{"compound": "gaseous BMe2(NHMe)", "system": "name: dimethyl(methylamino)borane", "method": "G0W0@ωB97X-D3(BJ)//ωB97X-D3(BJ)", "binding energy of occupied level 7 (counted from the highest, with levels of like energy grouped) [eV]": 14.6, "binding energy of occupied level 8 (counted from the highest, with levels of like energy grouped) [eV]": 15.1, "binding energy of occupied level 9 (counted from the highest, with levels of like energy grouped) [eV]": 15.7, "binding energy of occupied level 10 (counted from the highest, with levels of like energy grouped) [eV]": 17.4}
{"compound": "gaseous Hf(OtBu)3", "system": "name: tris(tert-butoxo)hafnium", "method": "G0W0@ωB97X-D3(BJ)//ωB97X-D3(BJ)", "remark": "not checked against measurements", "binding energy of occupied level 7 (counted from the highest, with levels of like energy grouped) [eV]": 13.1, "binding energy of occupied level 8 (counted from the highest, with levels of like energy grouped) [eV]": 13.4, "binding energy of occupied level 9 (counted from the highest, with levels of like energy grouped) [eV]": 13.9, "binding energy of occupied level 10 (counted from the highest, with levels of like energy grouped) [eV]": 15.3, "binding energy of occupied level 11 (counted from the highest, with levels of like energy grouped) [eV]": 15.8, "binding energy of occupied level 12 (counted from the highest, with levels of like energy grouped) [eV]": 18.1}
{"compound": "gaseous FeBr(CO)3", "system": "name: bromotricarbonyliron", "method": "G0W0@ωB97X-D3(BJ)//ωB97X-D3(BJ)", "remark": "not checked against measurements; a ground state's spin is unsure", "binding energy of occupied level 7 (counted from the highest, with levels of like energy grouped) [eV]": 9.9, "binding energy of occupied level 8 (counted from the highest, with levels of like energy grouped) [eV]": 10.0, "binding energy of occupied level 9 (counted from the highest, with levels of like energy grouped) [eV]": 10.2, "binding energy of occupied level 10 (counted from the highest, with levels of like energy grouped) [eV]": 10.5, "binding energy of occupied level 11 (counted from the highest, with levels of like energy grouped) [eV]": 10.6, "binding energy of occupied level 12 (counted from the highest, with levels of like energy grouped) [eV]": 10.8}
{"compound": "gaseous Ti(NH2)3", "system": "name: triamidotitanium", "method": "G0W0@ωB97X-D3(BJ)//ωB97X-D3(BJ)", "remark": "not checked against measurements", "binding energy of occupied level 7 (counted from the highest, with levels of like energy grouped) [eV]": 25.5}
{"compound": "gaseous nBuOH", "system": "name: 1-butanol", "method": "G0W0@ωB97X-D3(BJ)//ωB97X-D3(BJ)", "binding energy of occupied level 7 (counted from the highest, with levels of like energy grouped) [eV]": 13.8, "binding energy of occupied level 8 (counted from the highest, with levels of like energy grouped) [eV]": 15.0, "binding energy of occupied level 9 (counted from the highest, with levels of like energy grouped) [eV]": 15.4, "binding energy of occupied level 10 (counted from the highest, with levels of like energy grouped) [eV]": 16.0, "binding energy of occupied level 11 (counted from the highest, with levels of like energy grouped) [eV]": 17.8, "binding energy of occupied level 12 (counted from the highest, with levels of like energy grouped) [eV]": 19.3}
{"compound": "gaseous Rh(dmae)2", "system": "name: bis(2-dimethylaminoethoxo)rhodium", "method": "G0W0@ωB97X-D3(BJ)//ωB97X-D3(BJ)", "remark": "not checked against measurements", "binding energy of occupied level 7 (counted from the highest, with levels of like energy grouped) [eV]": 9.0, "binding energy of occupied level 8 (counted from the highest, with levels of like energy grouped) [eV]": 9.2, "binding energy of occupied level 9 (counted from the highest, with levels of like energy grouped) [eV]": 9.8, "binding energy of occupied level 10 (counted from the highest, with levels of like energy grouped) [eV]": 10.3, "binding energy of occupied level 11 (counted from the highest, with levels of like energy grouped) [eV]": 10.4, "binding energy of occupied level 12 (counted from the highest, with levels of like energy grouped) [eV]": 11.5}
{"compound": "gaseous GeEt4", "system": "name: tetraethylgermane", "method": "G0W0@ωB97X-D3(BJ)//ωB97X-D3(BJ)", "binding energy of occupied level 7 (counted from the highest, with levels of like energy grouped) [eV]": 14.4, "binding energy of occupied level 8 (counted from the highest, with levels of like energy grouped) [eV]": 14.6, "binding energy of occupied level 9 (counted from the highest, with levels of like energy grouped) [eV]": 15.4, "binding energy of occupied level 10 (counted from the highest, with levels of like energy grouped) [eV]": 16.1, "binding energy of occupied level 11 (counted from the highest, with levels of like energy grouped) [eV]": 19.9}
{"compound": "gaseous Si(OEt)4", "system": "name: tetraethoxysilane (TEOS)", "method": "G0W0@ωB97X-D3(BJ)//ωB97X-D3(BJ)", "binding energy of occupied level 7 (counted from the highest, with levels of like energy grouped) [eV]": 13.6, "binding energy of occupied level 8 (counted from the highest, with levels of like energy grouped) [eV]": 13.8, "binding energy of occupied level 9 (counted from the highest, with levels of like energy grouped) [eV]": 14.4, "binding energy of occupied level 10 (counted from the highest, with levels of like energy grouped) [eV]": 15.0, "binding energy of occupied level 11 (counted from the highest, with levels of like energy grouped) [eV]": 15.6, "binding energy of occupied level 12 (counted from the highest, with levels of like energy grouped) [eV]": 15.8}
{"compound": "gaseous Hf(EtCp)(NMe2)3", "system": "name: tris(dimethylamido)(ethylcyclopentadienyl)hafnium", "method": "G0W0@ωB97X-D3(BJ)//ωB97X-D3(BJ)", "remark": "not checked against measurements", "binding energy of occupied level 7 (counted from the highest, with levels of like energy grouped) [eV]": 12.1, "binding energy of occupied level 8 (counted from the highest, with levels of like energy grouped) [eV]": 12.6, "binding energy of occupied level 9 (counted from the highest, with levels of like energy grouped) [eV]": 13.3, "binding energy of occupied level 10 (counted from the highest, with levels of like energy grouped) [eV]": 13.5, "binding energy of occupied level 11 (counted from the highest, with levels of like energy grouped) [eV]": 13.6, "binding energy of occupied level 12 (counted from the highest, with levels of like energy grouped) [eV]": 14.4}
{"compound": "gaseous ZrBr3", "system": "name: zirconium tribromide", "method": "G0W0@ωB97X-D3(BJ)//ωB97X-D3(BJ)", "remark": "not checked against measurements", "binding energy of occupied level 7 (counted from the highest, with levels of like energy grouped) [eV]": 37.9, "binding energy of occupied level 8 (counted from the highest, with levels of like energy grouped) [eV]": 38.5}
{"compound": "gaseous NFCl", "system": "name: chlorofluoronitrogen", "method": "G0W0@ωB97X-D3(BJ)//ωB97X-D3(BJ)", "remark": "not checked against measurements", "binding energy of occupied level 7 (counted from the highest, with levels of like energy grouped) [eV]": 14.5, "binding energy of occupied level 8 (counted from the highest, with levels of like energy grouped) [eV]": 17.1, "binding energy of occupied level 9 (counted from the highest, with levels of like energy grouped) [eV]": 17.8, "binding energy of occupied level 10 (counted from the highest, with levels of like energy grouped) [eV]": 18.3, "binding energy of occupied level 11 (counted from the highest, with levels of like energy grouped) [eV]": 18.8, "binding energy of occupied level 12 (counted from the highest, with levels of like energy grouped) [eV]": 23.4}
{"compound": "gaseous GaMe(OAc)", "system": "name: (acetato)(methyl)gallium", "method": "G0W0@ωB97X-D3(BJ)//ωB97X-D3(BJ)", "remark": "not checked against measurements", "binding energy of occupied level 7 (counted from the highest, with levels of like energy grouped) [eV]": 14.0, "binding energy of occupied level 8 (counted from the highest, with levels of like energy grouped) [eV]": 14.1, "binding energy of occupied level 9 (counted from the highest, with levels of like energy grouped) [eV]": 14.2, "binding energy of occupied level 10 (counted from the highest, with levels of like energy grouped) [eV]": 14.7, "binding energy of occupied level 11 (counted from the highest, with levels of like energy grouped) [eV]": 16.2, "binding energy of occupied level 12 (counted from the highest, with levels of like energy grouped) [eV]": 16.5}